Calculated properties

formula & space group & system & theory & remark & result \\
\hline
monoclinic HfO2 & P21/c & vacancy of O, in its lowest form at each charge & hybrid DFT (HSE06) & the supercell may bias an open shell's anisotropy; its two charges lie on unlike sites or axes; not checked against measurements & ε(+1/0) − E$_{VBM}$ at ΔV/V = -1.5% (hydrostatic) 4.032 eV; ε(+1/0) − E$_{VBM}$ at ΔV/V = +1.5% (hydrostatic) 4.025 eV; (+1/0) charge transition level above the VBM at -2% biaxial strain in the (001) plane 4.129 eV; (+1/0) charge transition level above the VBM at +2% biaxial strain in the (001) plane 3.971 eV; ε(+1/0) − E$_{VBM}$ under [100] uniaxial stress at -1% strain 4.058 eV; ε(+1/0) − E$_{VBM}$ under [100] uniaxial stress at +1% strain 3.994 eV \\
wurtzite ZnO & P63mc & Si on Zn's site next to a vacancy of Zn, in its lowest form at each charge & hybrid DFT (HSE06) & not checked against measurements & ε(+1/0) − E$_{VBM}$ at ΔV/V = -1.5% (hydrostatic) 0.531 eV; ε(+1/0) − E$_{VBM}$ at ΔV/V = +1.5% (hydrostatic) 0.605 eV; (+1/0) charge transition level above the VBM at -2% biaxial strain in the (001) plane 0.505 eV; (+1/0) charge transition level above the VBM at +2% biaxial strain in the (001) plane 0.627 eV; ε(+1/0) − E$_{VBM}$ for the lowest-energy orientation under [100] uniaxial stress at -1% strain 0.549 eV; ε(+1/0) − E$_{VBM}$ for the lowest-energy orientation under [100] uniaxial stress at +1% strain 0.567 eV \\
β-Ga2O3 & C2/m & Al on Ga's site next to interstitial O, in its lowest form at each charge & hybrid DFT (HSE06) & the supercell may bias an open shell's anisotropy; not checked against measurements & ε(+1/0) − E$_{VBM}$ at ΔV/V = -1.5% (hydrostatic) 1.453 eV; ε(+1/0) − E$_{VBM}$ at ΔV/V = +1.5% (hydrostatic) 1.494 eV; (+1/0) charge transition level above the VBM at -2% biaxial strain in the (001) plane 1.455 eV; (+1/0) charge transition level above the VBM at +2% biaxial strain in the (001) plane 1.368 eV; ε(+1/0) − E$_{VBM}$ under [100] uniaxial stress at -1% strain 1.453 eV; ε(+1/0) − E$_{VBM}$ under [100] uniaxial stress at +1% strain 1.489 eV \\
GaP & - & defect pair of a nitrogen substitutional on phosphorus and a missing phosphorus atom, in its lowest form at each charge & hybrid DFT (HSE06) & not checked against measurements & ε(+1/-1) − E$_{VBM}$ at ΔV/V = -1.5% (hydrostatic) 1.065 eV; ε(+1/-1) − E$_{VBM}$ at ΔV/V = +1.5% (hydrostatic) 1.176 eV; charge transition level ε(+1/-1) relative to the VBM at -2% biaxial strain in the (001) plane, most favorable defect orientation 0.814 eV; charge transition level ε(+1/-1) relative to the VBM at +2% biaxial strain in the (001) plane, most favorable defect orientation 1.032 eV; ε(+1/-1) − E$_{VBM}$ for the lowest-energy orientation under [110] uniaxial stress at -1% strain 1.033 eV; ε(+1/-1) − E$_{VBM}$ for the lowest-energy orientation under [110] uniaxial stress at +1% strain 1.106 eV \\
GaN & - & defect pair of the nitrogen self-interstitial and the nitrogen self-interstitial, in its lowest form at each charge & hybrid DFT (HSE06) & not checked against measurements & ε(+1/0) − E$_{VBM}$ at ΔV/V = -1.5% (hydrostatic) 2.331 eV; ε(+1/0) − E$_{VBM}$ at ΔV/V = +1.5% (hydrostatic) 2.337 eV; (+1/0) charge transition level above the VBM at -2% biaxial strain in the (001) plane 1.781 eV; (+1/0) charge transition level above the VBM at +2% biaxial strain in the (001) plane 2.703 eV; ε(+1/0) − E$_{VBM}$ for the lowest-energy orientation under [100] uniaxial stress at -1% strain 2.274 eV; ε(+1/0) − E$_{VBM}$ for the lowest-energy orientation under [100] uniaxial stress at +1% strain 2.404 eV \\
cubic Y$_{2}$O$_{3}$ & - & hafnium substitutional on yttrium, in its lowest form at each charge & hybrid DFT (HSE06) & the supercell may bias an open shell's anisotropy; its two charges lie on unlike sites or axes; not checked against measurements & ε(0/-1) − E$_{VBM}$ at ΔV/V = -1.5% (hydrostatic) 5.544 eV; ε(0/-1) − E$_{VBM}$ at ΔV/V = +1.5% (hydrostatic) 5.416 eV; charge transition level ε(0/-1) relative to the VBM at -2% biaxial strain in the (001) plane, most favorable defect orientation 5.533 eV; charge transition level ε(0/-1) relative to the VBM at +2% biaxial strain in the (001) plane, most favorable defect orientation 5.311 eV; ε(0/-1) − E$_{VBM}$ for the lowest-energy orientation under [110] uniaxial stress at -1% strain 5.476 eV; ε(0/-1) − E$_{VBM}$ for the lowest-energy orientation under [110] uniaxial stress at +1% strain 5.440 eV \\
zinc-blende BN & - & defect pair of a carbon substitutional on boron and a missing nitrogen atom, in its lowest form at each charge & hybrid DFT (HSE06) & the pair may not be bound; not checked against measurements & ε(+2/+1) − E$_{VBM}$ at ΔV/V = -1.5% (hydrostatic) 2.469 eV; ε(+2/+1) − E$_{VBM}$ at ΔV/V = +1.5% (hydrostatic) 2.582 eV; charge transition level ε(+2/+1) relative to the VBM at -2% biaxial strain in the (001) plane, most favorable defect orientation 2.294 eV; charge transition level ε(+2/+1) relative to the VBM at +2% biaxial strain in the (001) plane, most favorable defect orientation 2.459 eV; ε(+2/+1) − E$_{VBM}$ for the lowest-energy orientation under [110] uniaxial stress at -1% strain 2.390 eV; ε(+2/+1) − E$_{VBM}$ for the lowest-energy orientation under [110] uniaxial stress at +1% strain 2.457 eV \\
HfZrO4 & Pc & W on Hf's site, an ordered alloy, in its lowest form at each charge & hybrid DFT (HSE06) & the supercell may bias an open shell's anisotropy; not checked against measurements & ε(+2/+1) − E$_{VBM}$ at ΔV/V = -1.5% (hydrostatic) 3.055 eV; ε(+2/+1) − E$_{VBM}$ at ΔV/V = +1.5% (hydrostatic) 3.093 eV; (+2/+1) charge transition level above the VBM at -2% biaxial strain in the (001) plane 3.021 eV; ε(+2/+1) − E$_{VBM}$ under [100] uniaxial stress at -1% strain 3.019 eV; ε(+2/+1) − E$_{VBM}$ under [100] uniaxial stress at +1% strain 3.119 eV \\
3C-SiC & - & defect pair of a boron substitutional on silicon and a boron substitutional on silicon, in its lowest form at each charge & hybrid DFT (HSE06) & the pair may not be bound; not checked against measurements & ε(-1/-2) − E$_{VBM}$ at ΔV/V = -1.5% (hydrostatic) 1.151 eV; ε(-1/-2) − E$_{VBM}$ at ΔV/V = +1.5% (hydrostatic) 1.228 eV; charge transition level ε(-1/-2) relative to the VBM at +2% biaxial strain in the (001) plane, most favorable defect orientation 1.152 eV; ε(-1/-2) − E$_{VBM}$ for the lowest-energy orientation under [110] uniaxial stress at -1% strain 1.130 eV; ε(-1/-2) − E$_{VBM}$ for the lowest-energy orientation under [110] uniaxial stress at +1% strain 1.206 eV \\
Cu$_{2}$O & Pn$\bar{3}$m & nitrogen substitutional on oxygen, in its lowest form at each charge & hybrid DFT (HSE06) & the supercell may bias an open shell's anisotropy; not checked against measurements & ε(0/-1) − E$_{VBM}$ at ΔV/V = -1.5% (hydrostatic) 0.620 eV; ε(0/-1) − E$_{VBM}$ at ΔV/V = +1.5% (hydrostatic) 0.639 eV; charge transition level ε(0/-1) relative to the VBM at -2% biaxial strain in the (001) plane, most favorable defect orientation 0.604 eV; charge transition level ε(0/-1) relative to the VBM at +2% biaxial strain in the (001) plane, most favorable defect orientation 0.601 eV; ε(0/-1) − E$_{VBM}$ for the lowest-energy orientation under [110] uniaxial stress at -1% strain 0.619 eV; ε(0/-1) − E$_{VBM}$ for the lowest-energy orientation under [110] uniaxial stress at +1% strain 0.624 eV \\
MgO & - & mercury substitutional on magnesium, in its lowest form at each charge & hybrid DFT (HSE06) & the supercell may bias an open shell's anisotropy; not checked against measurements & ε(+2/+1) − E$_{VBM}$ at ΔV/V = -1.5% (hydrostatic) 0.503 eV; ε(+2/+1) − E$_{VBM}$ at ΔV/V = +1.5% (hydrostatic) 0.523 eV; charge transition level ε(+2/+1) relative to the VBM at -2% biaxial strain in the (001) plane, most favorable defect orientation 0.295 eV; charge transition level ε(+2/+1) relative to the VBM at +2% biaxial strain in the (001) plane, most favorable defect orientation 0.424 eV; ε(+2/+1) − E$_{VBM}$ for the lowest-energy orientation under [110] uniaxial stress at -1% strain 0.441 eV; ε(+2/+1) − E$_{VBM}$ for the lowest-energy orientation under [110] uniaxial stress at +1% strain 0.453 eV \\
hexagonal La2O3 & P-3m1 & interstitial H next to interstitial H, in its lowest form at each charge & hybrid DFT (HSE06) & the pair may not be bound; not checked against measurements & ε(0/-2) − E$_{VBM}$ at ΔV/V = -1.5% (hydrostatic) 3.678 eV; ε(0/-2) − E$_{VBM}$ at ΔV/V = +1.5% (hydrostatic) 3.622 eV; (0/-2) charge transition level above the VBM at -2% biaxial strain in the (001) plane 3.746 eV; (0/-2) charge transition level above the VBM at +2% biaxial strain in the (001) plane 3.464 eV; ε(0/-2) − E$_{VBM}$ for the lowest-energy orientation under [100] uniaxial stress at -1% strain 3.628 eV; ε(0/-2) − E$_{VBM}$ for the lowest-energy orientation under [100] uniaxial stress at +1% strain 3.628 eV \\